1. Ag₃TeS₄ in I4̄2m, tetragonal: r2SCAN+rVV10 Ag 4d contribution to N(EF) in states per eV per Ag atom 0.15, Te 5s contribution to N(EF) in states per eV per Te atom 0.38, Te 5p contribution to N(EF) in states per eV per Te atom 0.050, S 3p contribution to N(EF) in states per eV per S atom 0.58
2. Sr₂PtSn₆ in P3̄m1, trigonal: r2SCAN meta-GGA Sr 4d contribution to N(EF) in states per eV per Sr atom 0.26, Pt 5d contribution to N(EF) in states per eV per Pt atom 0.20, Sn 5s contribution to N(EF) in states per eV per Sn atom 0.078, Sn 5p contribution to N(EF) in states per eV per Sn atom 0.37
3. Mn₂TaAl in P4/mmm, tetragonal: r2SCAN meta-GGA Mn 3d contribution to N(EF) in states per eV per Mn atom 0.61, Ta 5d contribution to N(EF) in states per eV per Ta atom 0.60, Al 3p contribution to N(EF) in states per eV per Al atom 0.24
4. Hf₅Ga₂Bi in I4/mcm, tetragonal: r2SCAN meta-GGA Hf 5d contribution to N(EF) in states per eV per Hf atom 1.13, Ga 4s contribution to N(EF) in states per eV per Ga atom 0.010, Ga 4p contribution to N(EF) in states per eV per Ga atom 0.23, Bi 6s contribution to N(EF) in states per eV per Bi atom 0.011, Bi 6p contribution to N(EF) in states per eV per Bi atom 0.081